Computed values

Nb2N (P-31m, #162), Cl interstitial defect, other low-energy geometry: Cl_N with the ejected host N off-lattice, Cl–Nb coordination number 6, Cl offset 0.04 Å from the nearest ideal N site / r²SCAN / vibrational energy ħω of Cl in the fixed host (lowest of three modes): 41 meV / vibrational energy ħω of Cl in the fixed host (middle of three modes): 44 meV / vibrational energy ħω of Cl in the fixed host (highest of three modes): 46 meV
NbC (Fm-3m, #225), Cl at a vacancy trap on the Nb sublattice, Cl coordinated by 5 Nb and 9 C, host C displaced from the lattice sites / r²SCAN / vibrational energy ħω of Cl in the fixed host (lowest of three modes): 28 meV / vibrational energy ħω of Cl in the fixed host (middle of three modes): 41 meV / vibrational energy ħω of Cl in the fixed host (highest of three modes): 42 meV
NbN (P-6m2, #187), Cl interstitial defect, lowest-energy site, Cl kicks out N and occupies its site, Cl coordinated by 6 Nb and 9 N, host N displaced off-lattice / r²SCAN / vibrational energy ħω of Cl in the fixed host (lowest of three modes): 49 meV / vibrational energy ħω of Cl in the fixed host (middle of three modes): 51 meV / vibrational energy ħω of Cl in the fixed host (highest of three modes): 53 meV